Simulation summary

Task: estimate the r²SCAN+rVV10 result for SiMe2Cl2 adsorbed on bare TiN(100) (coverage 0.86 per nm², intact) (remark: partly dissociated, with a bond stretched by over 18%; at best metastable, as a reacted form is lower in r2SCAN+rVV10).
Answer: total Bader charge summed over the adsorbate atoms, net of nuclear charge -0.02 e and adsorbate-induced work-function shift, Δφ 0.54 eV

Task: estimate the rev-vdW-DF2 result for CH3CH2C* on Ni/Si-terminated NiSi(111).
Answer: q_Bader(ads) -1.60 e, adsorption-induced work function change at a coverage of one adsorbate per 1.16 nm² -0.30 eV and highest harmonic vibrational frequency of the adsorbate 3008 1/cm

Task: estimate the rev-vdW-DF2 result for H2 adsorbed on Ru(0001) precovered with 1.9 dmpd per nm² (1.59 nm² cell, dmpd: 2,4-dimethylpentadienyl) (remark: an adsorbed state may be short-lived).
Answer: q_Bader(ads) -0.10 e, ΔWF on adsorption 0.02 eV and highest harmonic vibrational frequency of the adsorbate 2046 1/cm

Task: estimate the r²SCAN+rVV10 result for distorted cubic TaN(100), bare, with adsorbed HCHO (coverage 0.65 per nm², intact) (remark: the thin slab distorts; the surface is metastable, as it has a lower form).
Answer: total Bader charge summed over the adsorbate atoms, net of nuclear charge -1.03 e and adsorbate-induced work-function shift, Δφ 0.25 eV

Task: estimate the rev-vdW-DF2 result for CHCHCHCH(C)O adsorbed on Mo(111).
Answer: q_Bader(ads) -2.40 e, adsorption-induced work function change at a coverage of one adsorbate per 1.2 nm² -0.15 eV and highest harmonic vibrational frequency of the adsorbate 2979 1/cm

Task: estimate the rev-vdW-DF2 result for CH3 on Al/Ni-terminated NiAl(110) with 12.8 preadsorbed Al atoms/nm² (0.94 nm² cell) (remark: the surface itself rearranges).
Answer: q_Bader(ads) -0.70 e, ΔWF on adsorption 0.16 eV and highest harmonic vibrational frequency of the adsorbate 3014 1/cm

Task: estimate the rev-vdW-DF2 result for CCHCHCHCHC* on O-precovered Ir(111), 5.8 O nm⁻² (1.03 nm² cell).
Answer: q_Bader(ads) -0.42 e, ΔWF on adsorption -0.99 eV and highest harmonic vibrational frequency of the adsorbate 3075 1/cm

Q: What does r²SCAN+rVV10 give for CH2/m-HfO2(-111) (clean surface) (coverage 0.76 per nm², intact) (remark: a bond of the surface opens)?
A: The total Bader charge summed over the adsorbate atoms, net of nuclear charge is -0.04 e, the vacuum level shift ΔE_vac due to adsorption is -0.01 eV and the magnitude of the net Hirshfeld spin moment on the adsorbate is 0.00 μB.